Calculated properties

With r2SCAN+rVV10, we obtain for anatase TiO₂:In,Mo (2 In and 1 Mo at Ti sites, 16-formula-unit cell) (lowest arrangement found, stress-free, space group C2) (remark: not checked against measurements) a mean Ti–X distance (X = bonded atom) of 1.948 angstrom, a min. Ti bond length of 1.870 angstrom, an effective number of nearest neighbors around Ti of 5.9, a largest Ti displacement magnitude u_max from ideal positions of 0.15 angstrom, a mean In–X distance (X = bonded atom) of 2.107 angstrom and a min. In bond length of 2.058 angstrom.